Computed values

Task: estimate the MACE-MPA-0 (machine-learned potential) result for orthorhombic Al5 Cu1 O8 in Pmna.
Answer: bulk modulus K 206 GPa

Task: estimate the PBE result for tetragonal Al1 N2 Sc1 in P4/mmm.
Answer: bulk modulus K 213 GPa

Task: estimate the PET-MAD-S 1.6 (machine-learned potential) result for orthorhombic B2 Nb1 Sc1 in Pmn21.
Answer: bulk modulus K 165 GPa

Task: estimate the MACE-MPA-0 (machine-learned potential) result for tetragonal Ba4 O12 Ru1 Sn2 Ti1 in I4/mmm.
Answer: bulk modulus K 142 GPa

Task: estimate the SevenNet-l3i5 (machine-learned potential) result for orthorhombic Al1 In1 N4 Sc2 in Cmmm.
Answer: bulk modulus K 199 GPa

Q: What does PBEsol give for rhombohedral As2 In5 P3 in R3m?
A: The bulk modulus K is 61 GPa.

Task: estimate the PBEsol+D3(BJ)-ATM result for cubic Rh3 Ru1 in Pm-3m.
Answer: bulk modulus K 328 GPa

Q: What does MACE-MPA-0 (machine-learned potential) give for SnSiO4 in C2221?
A: The bulk modulus K is 19 GPa.

Q: What does PET-OMat-S (machine-learned potential) give for rhombohedral Pb5 Se4 Te1 in R-3m?
A: The bulk modulus K is 43 GPa.

Task: estimate the EAM (force field) result for tetragonal Al1 Co2 Fe3 Ni2 in I4mm.
Answer: bulk modulus K 144 GPa

Task: estimate the SevenNet-l3i5 (machine-learned potential) result for face-centered cubic iridium.
Answer: bulk modulus K 354 GPa
Measurements on it find a bulk modulus of 355 GPa (fcc, 300 K).

Q: What does PBEsol give for rhombohedral Al1 In1 S3 in R32?
A: The bulk modulus K is 92 GPa.

Q: What does optB88-vdW give for cubic Nb1 Ta3 in Fm-3m?
A: The bulk modulus K is 190 GPa.

Task: estimate the SevenNet-l3i5 (machine-learned potential) result for monoclinic Al3 In5 P3 Sb5 in Pm.
Answer: bulk modulus K 47 GPa

Q: What does MACE-MPA-0 (machine-learned potential) give for monoclinic Ge1 Ni2 Si1 in P21?
A: The bulk modulus K is 157 GPa.

Task: estimate the MACE-MPA-0 (machine-learned potential) result for monoclinic Ag3 Cu3 Sn2 in Pm.
Answer: bulk modulus K 72 GPa